Cu1 F6 Li1 (space group R-3) by r2SCAN+rVV10 → calculated density 3.66 g/cm3, decomposition energy (negative if stable) 106 meV/atom, E_coh 2.97 eV per atom
Ga2 Ge1 Ni3 Si3 (space group P3m1), (10-11)-oriented surface, spin polarisation off by DFT (r2SCAN) → surface formation energy 1.15 J/m^2
MoZn4In8Sn3Sb15Te (space group Pm) by r2SCAN+rVV10 → volume 32.6 Å3/atom
Al3 Ge1 Ni4 (space group R3), (10-11)-oriented surface, slab: large by BEEF-vdW, on RPBE's structures → BEEF-vdW chlorine adsorption energy E_ads -1.53 eV, E_ads of OH (BEEF-vdW) -1.03 eV, BEEF-vdW adsorption energy difference E_ads(Cl) − E_ads(OH) -0.50 eV
Ba1 H1 Lu1 O2 (space group P3_1) by r2SCAN+U ΔSCF, scaled to measurement → estimated energy of the first Ce³⁺ 4f–5d absorption band 2.03 eV
Ta2W6CoAl (space group Pmma) by DFT (r2SCAN) → ΔEf -0.10 eV per atom
Hf2 S4 Tl1 (space group Pnma) by DFT (r2SCAN) → net spin moment 0.00 μ_B/atom
F4 Ge9 Se16 (space group I-4) by G₀W₀@r2SCAN → calculated G₀W₀ quasiparticle band gap 3.10 eV
Ca2 Cu1 O3 (space group Immm), (001)-oriented surface by DFT (r2SCAN) → surface formation energy 0.92 J/m^2
Po1 Ra1 (space group Fm-3m) by r2SCAN+rVV10 → ΔEf -1.75 eV per atom
Cu1 N1 Sr1 (space group Pnma) by DD-r2SCANH with spin-orbit coupling → calculated E_gap 1.05 eV
Al16 As31 Ga15 Si2 (space group R3m) by HSEsol → volume 22.4 Å3/atom